Calculated properties

* Au$_{5}$Ba$_{2}$Sb$_{2}$As (P$\bar{4}$m2): r2SCAN meta-GGA (remark: doubtful) N(E) within ~0.4 eV of E$_{F}$ 0.279 states/eV per atom
* La2Pd4AuSb3 (P-4m2), neutral Au interstitial, 30-atom cell: r2SCAN meta-GGA N(E) within ~0.4 eV of E$_{F}$ 0.410 states/eV per atom